Calculated properties

Within r2SCAN, B on the Si site at the (112)[11̄0] symmetric tilt grain boundary in C11b WSi₂ (area per solute atom of 0.82 nm²) (remark: not checked against measurements; the solute relaxes over 1 Å off that site) is found to have a segregation energy from a substitutional site in bulk WSi2 (negative if bound) (most stable site) of -1.51 eV.

Within RPBE, Cl substituting for W at the coincidence interface of tetragonal WSi2(110) with Si-terminated 3C-SiC(111) (areal solute density 1/0.71 nm⁻², commensurate 4:9 surface cells, θ = 0.2°, ε(SiC) = -1.7%, -2.5%) (remark: not checked against measurements; an idealized interface, with no sites tried inside the SiC; the solute relaxes over 1 Å off that site) is found to have a segregation energy from a substitutional site in bulk WSi2 (negative if bound) (most stable site) of -3.45 eV.